DFT results

## BaO17Si5Y4 in P2_1/m, #11, Zr(Y), site 4f at 0.35 0.66 0.02, in the growth that favours it most
r2SCAN with HSE06 band edges results
E_form at the VBM (q = +1): -3.87 eV
E_form at the VBM (q = 0): 1.43 eV
E_form at the VBM (q = -1): 7.86 eV